Pb$_{5}$Se$_{4}$Te(001) surface (I4/mmm, No. 139), 15.4-Å-thick slab
functional: PBEsol
EA: 4.06 eV

Ni$_{8}$InSn$_{2}$(001) surface (Immm, No. 71), 10.9-Å-thick slab
functional: PBEsol
computed bandgap: 0.00 eV

LaRhGa (P6$_{3}$/mmc, No. 194), neutral lanthanum vacancy, 24-atom cell, chemical potentials of the pure elements
functional: r2SCAN
formation energy: 3.84 eV

Sr$_{2}$Cu$_{3}$Ga$_{4}$Ge (P$\bar{4}$m2, No. 115), substitutional indium on the germanium site, substitution level 1/4
functional: PBEsol
energy of substitution: 0.16 eV

Ag$_{3}$VSe$_{4}$ (P$\bar{4}$3m, No. 215), neutral vanadium vacancy, 32-atom cell, chemical potentials of the pure elements
functional: MACE-MPA-0 (machine-learned potential)
formation energy: 3.99 eV

Au$_{4}$Cu$_{2}$Zn$_{3}$(010) surface (C2/m, No. 12), 5.7-Å-thick slab
functional: LDA
remark: doubtful
D(E) averaged from about 0.2 eV below to about 0.2 eV above E$_{F}$: 0.363 states/eV per atom

Ir3S8 (R-3), O substituting for S (3-fold site), 1 in 24
functional: LDA
D(E) averaged from about 0.4 eV below to about 0.4 eV above E$_{F}$: 0.253 states/eV per atom

SrTi2Nb2O6 (Cmmm), N substituting for O (3-fold site), 1 in 18
functional: N12
remark: doubtful: it includes the strain energy of another functional's geometry
energy of substitution: 3.32 eV